## AuSb4P5 in P21
r2SCAN+rVV10 results
atomic volume: 23.8 A^3/atom

## In3AsS3 in Cm
r2SCAN+rVV10 results
E_form: -0.62 eV atom⁻¹

## NbWS4 in P-6m2, neutral S vacancy
r²SCAN results
neutral vacancy formation energy E_f for the highest-electronegativity element: 2.48 eV
net magnetic moment of the vacancy supercell relative to the pristine supercell: 1.14 Bohr magnetons

## Li7Mn20O40 in P1
r2SCAN+U results
crystal density: 4.44 g/cm³
energy above the lowest-energy combination of other phases: 38 meV/atom